Y3AsTe2 (space group Immm) by r²SCAN+rVV10 → volume 27 Å^3/atom
K$_{3}$Cd$_{4}$F$_{12}$ (space group #204) by DFT (r2SCAN) → volume 17 Å^3/atom
Cs$_{2}$LiIrF$_{6}$ (space group #225) by DFT (r2SCAN) → volume 16 Å^3/atom
Ba4PdGa4 (space group P42/nmc) by DFT (r2SCAN) → volume 32 Å^3/atom
Ti$_{5}$TaCo$_{6}$ (space group #71) by DFT (r2SCAN) → volume 14 Å^3/atom
NaLaIn2Br6 (space group R3) by r²SCAN+rVV10 → volume 35 Å^3/atom
Pd$_{3}$Pt (space group #139) by DFT (r2SCAN) → volume 15 Å^3/atom
La$_{2}$Ni$_{12}$Si$_{7}$ (space group #174) by DFT (r2SCAN) → volume 13 Å^3/atom